Calculated properties

At the r2SCAN meta-GGA level, Ni substituting for Si at the (112)[1-10] symmetric tilt grain boundary in C11b MoSi2 (substituting for Si 2.8 Å from the boundary plane, one solute atom per 0.82 nm²) (remark: not checked against measurements) shows an energy of the segregated solute minus that of the solute on a substitutional site in bulk MoSi2 of -0.29 eV.